Calculated properties

With r2SCAN, we obtain for a neutral vacant antimony site (site 1 of 2) in La8Sb5Te in I-4 (28-atom cell, μi = μi(pure element)) a formation energy of 4.09 eV. With r2SCAN, we obtain for a neutral vacant tungsten site (next to 4 Nb, 2 Ta and 2 W) in Nb2TaW5 in I4/mmm (32 atoms per supercell) a density of states within about 0.4 eV of the Fermi level of 0.616 states/eV per atom.